Simulation summary

Bi2O2ClBr [#99], isolated sheet, 2 layers thick by HSE06@PBE -> ionization energy 7.89 eV
(010)-oriented Pb2HgO2Cl2 surface [#12], 3.9 Å thick layer by DFT (r2SCAN) -> ionization energy 6.34 eV